Simulation summary

formula	symmetry	case	method	remark	result
WMoAl₂	No. 99	-	r2SCAN	-	density of states within about 0.4 eV of the Fermi level 0.479 states/eV per atom
SnGe3Si	Cm	neutral Si vacancy (site 2 of 2), 30-atom cell	r2SCAN	-	density of states within about 0.4 eV of the Fermi level 0.210 states/eV per atom
Zr4NbCN4	R3m	neutral N vacancy (site 1 of 4), 30-atom cell	r2SCAN	-	density of states within about 0.4 eV of the Fermi level 0.337 states/eV per atom
AgCuAl₃	No. 164	In substituting for Ag, 1 of 8 replaced	HSE06	-	density of states within about 0.4 eV of the Fermi level 0.274 states/eV per atom
uranium nitride chloride	No. 129	C substituting for N, 1 of 8 replaced	OFR2	doubtful	density of states within about 0.4 eV of the Fermi level 0.970 states/eV per atom; spin polarisation near the Fermi level 96.22 %
Ga₄N₂AsSb	No. 115	-	r2SCAN+SOC	doubtful	density of states within about 0.4 eV of the Fermi level 0.170 states/eV per atom
GaB4P5	R3m	Sn substituting for Ga, 1 in 4	vdW-DF-cx	-	density of states within about 0.4 eV of the Fermi level 0.148 states/eV per atom
HfRhNi4	F-43m	-	optB86b-vdW	-	density of states within about 0.4 eV of the Fermi level 1.411 states/eV per atom
La₂NiCuSi₄	No. 5	Al substituting for Si (site 4 of 4), 1 of 16 replaced	HSE06	-	density of states within about 0.4 eV of the Fermi level 0.262 states/eV per atom
Ba₂Zn₆Sn₃	No. 157	La substituting for Ba, 1 of 6 replaced	HSE06	-	density of states within about 0.4 eV of the Fermi level 0.210 states/eV per atom
Zr10MnSb5	C2	-	r2SCAN	-	density of states within about 0.4 eV of the Fermi level 0.747 states/eV per atom; spin polarisation near the Fermi level 0.04 %; largest spin moment on one atom 3.678 μB
La4Cu3S4O4	Fmm2	neutral Cu vacancy (site 2 of 2), 30-atom cell	HSE06	doubtful: the run may have ended in a false, metastable or unconverged electronic or spin state	density of states within about 0.4 eV of the Fermi level 0.339 states/eV per atom
NbW3Se6Te2	Pm	neutral Te-on-Se antisite (site 3 of 6), 24-atom cell	HSE06	doubtful: the cells may differ in a second way, such as a distortion that only some of them made, so their differences needn't come from the stated change	density of states within about 0.4 eV of the Fermi level 0.164 states/eV per atom
B₄NP₂As	No. 8	-	PBEsol	-	density of states within about 0.4 eV of the Fermi level 0.057 states/eV per atom
Mg₃Ag₄Al	No. 139	-	HSE06	-	density of states within about 0.4 eV of the Fermi level 0.203 states/eV per atom; shear modulus (Hill average) 39.15 GPa; Young's modulus (Hill average) 99.56 GPa; elastic constant C11 142.5 GPa; elastic constant C12 18.70 GPa; elastic constant C13 58.40 GPa
Au₁₃Cu₃	No. 38	-	PBEsol	doubtful	density of states within about 0.4 eV of the Fermi level 0.277 states/eV per atom
ZrPd2Cu	Pmmn	Ti substituting for Zr, 1 in 8	HISS	-	density of states within about 0.4 eV of the Fermi level 0.325 states/eV per atom
Nb7Au	P4/mmm	Ta substituting for Nb (site 3 of 3), 1 in 28	rev-vdW-DF2	-	density of states within about 0.4 eV of the Fermi level 0.897 states/eV per atom
RuCo₂CuAl₄	No. 123	Au substituting for Co (site 1 of 2), 1 of 8 replaced	vdW-DF-cx	-	density of states within about 0.4 eV of the Fermi level 0.371 states/eV per atom
FePt₃	No. 123	Zn substituting for Pt (site 2 of 2), 1 of 24 replaced	PBEsol	-	density of states within about 0.4 eV of the Fermi level 0.894 states/eV per atom; net spin moment of the cell 0.020 μB; largest spin moment on one atom 3.289 μB
SrMgRh₄	No. 216	-	HSE03	-	density of states within about 0.4 eV of the Fermi level 0.675 states/eV per atom
blue gold (AuIn₂)	-	Ru substituting for In, with 6.25% ruthenium	HSE06	-	density of states within about 0.4 eV of the Fermi level 0.383 states/eV per atom
MgFeC₂O₆	No. 148	-	AM05	-	density of states within about 0.4 eV of the Fermi level 0.398 states/eV per atom; spin polarisation near the Fermi level -100 %; largest spin moment on one atom 3.584 μB
Y₂RuAgC	No. 123	Zr substituting for Y, 1 of 12 replaced	PBEsol	-	density of states within about 0.4 eV of the Fermi level 0.449 states/eV per atom
La₃HfBi₅	No. 193	Sr substituting for La, 1 of 12 replaced	PBEsol	-	density of states within about 0.4 eV of the Fermi level 0.357 states/eV per atom
GdRu4Sn6	I-42m	-	r2SCAN	-	density of states within about 0.4 eV of the Fermi level 0.545 states/eV per atom; spin polarisation near the Fermi level -0.76 %; largest spin moment on one atom 6.819 μB
Rh₂PtIn	No. 123	neutral antisite Rh on the In sublattice, supercell of 32 atoms	r2SCAN	-	density of states within about 0.4 eV of the Fermi level 0.900 states/eV per atom
TaW₂	No. 194	-	r2SCAN-L	-	density of states within about 0.4 eV of the Fermi level 0.801 states/eV per atom
Pt4CuAl7	R3m	neutral Cu-on-Al antisite (site 1 of 7), 48-atom cell	r2SCAN	-	density of states within about 0.4 eV of the Fermi level 0.371 states/eV per atom
CaPd₄In₂	No. 140	-	HSE06	-	density of states within about 0.4 eV of the Fermi level 0.350 states/eV per atom
Nb₁₀Si₆C	No. 162	neutral antisite Si on the Nb sublattice (site 1 of 3), supercell of 34 atoms	LDA	-	density of states within about 0.4 eV of the Fermi level 0.472 states/eV per atom
Ba₃Mg₄Au₄	No. 71	-	optB88-vdW	-	density of states within about 0.4 eV of the Fermi level 0.525 states/eV per atom